vacuum-separated Hf0.5Zr0.5O2 (101) slab containing 8 cation planes and constructed from the non-centrosymmetric orthorhombic structure (space group Pca2_1), polar axis c, Hf and Zr in alternate planes, with 1 × (O replaced by 2 Cl) on each face per 37 Å² cell by r2SCAN+rVV10 (remark: not checked against measurements; it may have no barrier to the lower form; only metastable; the k-mesh can miss a band edge) → EA (bulk band edge, positive polar face) 3.23 eV, electron affinity χ of the negatively poled surface, referenced to the bulk conduction band minimum 5.03 eV
a free-standing (111) film of 5 cation layers cut from cubic (fluorite, Fm-3m) CeO2, with 5 HF taken up on each face per 51 Å² cell by one-shot HSE06 on r2SCAN+rVV10 orbitals and geometries (remark: not checked against measurements; some molecules are loosely bound and turn easily; sensitive to the arrangement of H; one-shot gaps come out too wide in this compound; the k-mesh can miss a band edge) → Eea averaged over the two sides 4.11 eV, computed electronic band gap (counting any surface states) 4.48 eV